DFT results

| Formula | Space group | Functional | Result |
|---|---|---|---|
| Ti4C2BiAs | P-6m2, hexagonal | DFT (r2SCAN) | D(EF) with spin-orbit interaction 0.52 per eV per atom |
| B2H6 | P21/c | r2SCAN + spin-orbit coupling | spin-orbit-induced spin splitting in the valence band 0.00 meV; valence-band spin-splitting constant 0.00 eV Å; magnitude of the conduction-band spin splitting 0.00 meV; CB spin-splitting coefficient α 0.00 eV Å |
| C8H6Mn2O6S3 | P21/m, monoclinic | r2SCAN+rVV10 | formation energy from the elements -0.53 eV/atom |
| Dy5Sb3 | P63/mcm | r2SCAN+rVV10 | mean net atomic charge of Dy from Bader analysis 1.15 e; mean net atomic charge of Sb from Bader analysis -1.91 e |
| Sc2Cr4Si3C3 | C2/c, monoclinic | DFT (r2SCAN) | B0 141 GPa |
| Sr3Mg2Cu2P4 | P-3m1 | DFT (r2SCAN) | Cu 3d orbital occupancy per atom 9.8; occupied Cu 3d band centre relative to the VBM -3.15 eV; P 3p orbital occupancy per atom 4.8; occupied P 3p band centre relative to the VBM -2.89 eV |
| Nb2WAu | Cmmm, orthorhombic | DFT (r2SCAN) | mean atomic volume 17.1 Å³ per atom |
| LiAgPb2F6 | R-3, rhombohedral | DFT (r2SCAN) | Ag 4d orbital occupancy per atom 9.9; occupied Ag 4d band centre relative to the VBM -0.86 eV; Pb 6s orbital occupancy per atom 1.8; occupied Pb 6s band centre relative to the VBM -5.33 eV; Pb 6p orbital occupancy per atom 0.8; occupied Pb 6p band centre relative to the VBM -3.72 eV |